Computed values

Crystal & Space group & Method & Enthalpy of formation [eV per atom] \\
\hline
SnNiHo & P-62m & DFT-r2SCAN & -0.70 \\